Computed values

Compound & Symmetry & System & Functional & Remark & Result \\
\hline
GaMe3 adsorbed on bare Ge(111), with adatoms and rest atoms (2×2) & - & coverage 0.60 per nm², reacted: split into GaC2H6 (on Ge) and CH3 (on Ge), 1 Ga-C bond opened & RPBE-D3//r²SCAN+rVV10 & the same calculation in r2SCAN+rVV10 missed its lab check; other products may be lower & reactive adsorption energy from the gas (negative if exothermic) -1.38 eV \\
unfunctionalized GaN(10-10) & - & ordered monolayer of the amine C10H6F17N (R-NH2 → RNH2*, R = 1H,1H,2H,2H-perfluorodecyl), 3.04 molecules per nm², 1 per cell & rev-vdW-DF2 & not checked against measurements; protons moved, so the layer isn't quite the equation's product & reaction energy per molecule (from the uncoated surface and the gas, negative if favourable) -2.75 eV; reaction energy per area (from the uncoated surface and the gas, negative if favourable) -8.4 eV/nm² \\
AlN & - & vacancy–vacancy defect pair (VN–VAl), net spin 1 μB at charge +3 and 0 μB at charge +2, in a metastable form at charge +2 & r2SCAN meta-GGA & the spin is unsure; may be a broken-symmetry spin state; one charge would lose its carrier to a band; such values missed their lab check & relaxation energy (charge +3, from the geometry of charge +2) 0.57 eV; Huang Rhys factor (charge +3, from the geometry of charge +2) 8.8; effective phonon energy (charge +3, along the +3/+2 configuration coordinate) 53 meV; relaxation energy (charge +2, from the geometry of charge +3) 0.55 eV; Huang Rhys factor (charge +2, from the geometry of charge +3) 8.6; effective phonon energy (charge +2, along the +3/+2 configuration coordinate) 52 meV \\
GaAs(110) surface without adsorbates & - & reaction N2H4 → NHNH2* + H* (dissociative adsorption), 1.35 nm² cell & r²SCAN+rVV10 & - & H-As distance at the transition state (a bond that the reaction forms) 1.64 Å; N-Ga distance at the transition state (a bond that the reaction forms) 2.06 Å; H-N distance at the transition state (a bond that the reaction breaks) 1.63 Å; lower bound on the transition state's imaginary frequency 999 cm-1 \\
gas-phase oxidative addition CuCp + CH4 → CuH(CH3)Cp & - & - & PBE0-D3(BJ)//ωB97X-D3(BJ) & the same calculation in ωB97M-V missed its lab check on transition metals' reaction enthalpies; a species has a lower, rearranged form; a species is a high-lying triplet, not what would really form & reaction enthalpy at 298 K 225.6 kJ/mol \\
Si & - & antimony–sulfur defect pair (SbSi–SSi), charge 0, spin 1/2, about C3v symmetry, nucleus: Sb with 3 Si at 2.54 Å, part of the defect, 3.87 Å from the atom with the most spin & DD-PBE0 on HSE06 geometries & the cell is far too small for this state; rough, as it's sensitive to the k-mesh; the isotropic part lacks core polarization & isotropic ¹²¹Sb hyperfine coupling a 287 MHz; axial ¹²¹Sb hyperfine coupling b (A∥ = a + 2b) 1.06 MHz \\
ordered Hf0.5Zr0.5O2 & Pc & carbon–carbon defect pair (CO–CO), polar orthorhombic phase, Hf and Zr in alternate (001) planes, charge -1, spin 1/2, on the O site with 2 Hf and 2 Zr at a mean 2.19 Å and the O site with 2 Hf and 2 Zr at a mean 2.19 Å, about C1 symmetry, nucleus: Hf with 6 O at 2.04 to 2.42 Å and 1 C at 2.56 Å, 2.56 Å from the atom with the most spin & PBEsol on HSE06 geometries & this charge is never the stable one & net spin on the atom (in its Voronoi cell) 0.054 electrons \\
CuAu-I ordered InGaAs2 & P-4m2 & Si on Ga's site next to a vacancy of As, In and Ga in alternate (001) planes (the real alloy is mostly random), charge 0, Cs symmetry, local vibrational mode: the 2nd highest of 3 & r2SCAN meta-GGA & - & harmonic wavenumber 292 cm-1; harmonic wavenumber (64-site cell, one k-point) 293 cm-1; harmonic wavenumber (³⁰Si in place of ²⁸Si at the defect's Si) 286 cm-1 \\
SiO2 (amorphous, surface OH: 4.1 nm⁻²) & - & band of the Si-O stretch of OH bonded to Si (mixed with the bend of OH bonded to Si; motion of the slab's own bonds; the higher in wavenumber of 2 such; one mode per cell) at the reacting site before the step O-H* + O-SiCl3* → (O)2SiCl2* + HCl (earlier: SiCl4 binds at O-H and loses Cl as HCl), 1.5 nm² cell & DFT (PBEsol) & one small patch, and a learned potential made the glass & mean length of the stretching bonds 1.604 Å \\
m-HfO2 & - & interstitial nickel atom (Ni_i), net spin 0 μB at charge 0 and 1 μB at charge -1 & HISS & one charge is never the lowest (negative U) & mass-weighted displacement ΔQ between the charge states (0/-1) 2.69 amu^½ Å; largest displacement of an atom between the charge states (0/-1) 0.18 Å \\
additional tungsten atom in the amorphous Ga2O3 matrix & - & charge +5, mean over cells' lowest sites & r2SCAN meta-GGA & this method missed its lab check; a learned potential made the glass; charge or spin leaves the guest in some cells & distance from W to its nearest atom 1.81 Å \\
near-interface H interstitial in HfSiO4/Si(001) & - & 0.1 Å into the Si from interface 2, the lower (001) face of Si against HfSiO4, bonded to 1 O at charge +1, bonded to 1 Si at charge -1, Fermi level at the VBM of Si, against H2 molecules & HSE06 hybrid DFT & one site in one model; its rebonding leaves an atom further out short of a bond; not checked against measurements & formation energy (charge 0) 1.40 eV; formation energy (charge -1) 1.90 eV \\
amorphous ternary oxide containing gallium and zinc in a mole ratio of 2 to 1 & - & O atom (bonded to 2 Ga and 1 Zn; 2.59 Å from the defect) at interstitial H (charge -1; as a hydroxyl; nearest metals Ga at 2.2 Å, Ga at 2.2 Å, Zn at 2.4 Å, Ga at 2.9 Å and Ga at 3.1 Å) & r2SCAN meta-GGA & such values missed their lab check; a learned potential made the glass; metals trap two of the electrons & quadrupole coupling C_Q of ¹⁷O 4.98 MHz; field-gradient asymmetry η 0.61 \\
gaseous NCl2 & - & name: nitrogen dichloride & binary-encounter-Bethe (BEB) theory on G0W0 levels//ωB97X-D3(BJ) & not checked against measurements & total electron-impact ionization cross section at 100 eV 8.14 Å²; total electron-impact ionization cross section at 200 eV 6.42 Å²; total electron-impact ionization cross section at 500 eV 3.74 Å²; total electron-impact ionization cross section at 1000 eV 2.26 Å² \\
unfunctionalized ZrN(100) & - & ordered monolayer of the amine C4H11N (R-NH2 → RNH2*, R = butyl), 4.77 molecules per nm², 1 per cell & rev-vdW-DF2 & not checked against measurements & reaction energy per molecule (from the uncoated surface and the gas, negative if favourable) -1.18 eV; reaction energy per area (from the uncoated surface and the gas, negative if favourable) -5.6 eV/nm²; work function of the uncoated surface 2.73 eV \\
amorphous InGaZnO_x (In/Ga/Zn molar ratio 1/4/1) & - & Ga atom (neighbours O at 1.87, 1.87, 1.89, 2.00 and 2.26 Å; nearest metal Ga at 3.09 Å; 4.48 Å from the defect) at an O vacancy with one H 2.3 Å away (charge 0; as H on metal; the missing O was bonded to 1 In and 2 Ga; the metals nearest to the vacant site are Ga at 1.7 Å, Ga at 2.0 Å, In at 2.2 Å, Zn at 3.1 Å and Ga at 3.2 Å) & r2SCAN meta-GGA & not checked against measurements; a learned potential made the glass; this method's Ga and In couplings were 30 to 70% too small in two measured radicals; the isotropic part lacks core polarization; this form is never the stable one in HSE06 & isotropic ⁶⁹Ga hyperfine coupling 94.6 MHz; principal ⁶⁹Ga hyperfine value (smallest in size) 92.2 MHz; principal ⁶⁹Ga hyperfine value (middle in size) 92.8 MHz; principal ⁶⁹Ga hyperfine value (largest in size) 98.8 MHz \\